Simulation summary

| Crystal | Symmetry | Case | Method | Result |
|---|---|---|---|---|
| Bi2In2S5O | P1, no. 1 | -2.25% (010) biaxial strain, out-of-plane dimension fixed | DFT-PBEsol | lowest optical phonon frequency at Γ (imaginary shown as negative) 44.48 cm-1; average high-frequency dielectric constant 10.73; directionally averaged long-wavelength refractive index 3.276 |
| BaSrF2 | R-3m | +3% biaxial strain in the (0001) plane | DFT-PBEsol | lowest optical phonon frequency at Γ (imaginary shown as negative) 71.04 cm-1 |